Computed values

* cubic boron nitride, complex formed by the B vacancy and Si replacing B, charge -1, spin 1/2, about Cs symmetry, nucleus: N with 3 B at 1.52 Å, with the most spin: r2SCAN on HSE06 geometries (remark: in a test radical the isotropic part was over 25% off the all-electron value) ¹⁴N Fermi contact hyperfine constant 71.1 MHz, nitrogen-14 anisotropic hyperfine parameter (A∥ − a)/2 36.2 MHz